| compound | symmetry | system | method | remark | result |
|---|---|---|---|---|---|
| LiCaSb | Pnma | (001) surface, 4.1 Å film | WC | - | ionization potential (IP) 2.99 eV |
| FrK2NbO4 | I-42m | (100) face, 13.0 Å film | HSE06 | - | theoretical band-gap energy 4.36 eV |
| CaInVF6 | P312 | - | PBEsol | - | length of lattice vector a 5.662 Å; lattice parameter c 5.656 Å |
| B8 AlP | - | neutral interstitial H (H_i), 48-atom cell | r2SCAN | - | maximum atomic displacement in the host lattice 0.208 Å |
| Y2CuGeBi | P63/mmc | neutral Bi-on-Cu antisite, 30-atom cell, from the pure elements | r2SCAN | - | formation energy E_f 2.02 eV |
| Ni3Bi2Te2 | C2/m | (110) face, 11.3 Å film | HISS | doubtful: it includes the strain energy of another functional's geometry | surface energy per unit area 0.52 J m-2 |
| LaAg9Zn3 | P-1 | neutral Zn self-interstitial (Zn_i), 26-atom cell, from the pure elements | r2SCAN | - | formation energy E_f 1.24 eV |
| TaMo2Se6 | Cm | sheet, 2 layers | optB88-vdW | - | density of states N(E) averaged over approximately EF ± 0.2 eV 0.431 states/eV per atom |
| TiNbMo4Ru2 | R-3m | (11-20) surface, 11.0 Å film | r2SCAN+D3(BJ)-ATM | doubtful: it includes the strain energy of another functional's geometry | surface energy per unit area 2.80 J m-2 |
| Sc7TaPt2Pd4Zn2 | Cm | close pair | r2SCAN | doubtful: the cells may differ in a second way, such as a distortion that only some of them made, so their differences needn't come from the stated change | E(pair) − E(isolated defects) -0.190 eV |
| TaMoS2Te2 | - | ultrathin sheet | rev-vdW-DF2 | doubtful | work function Φ 5.03 eV |
| VCrPt2 | P4/mmm | - | r2SCAN | doubtful | V/N 14.3 A^3/atom |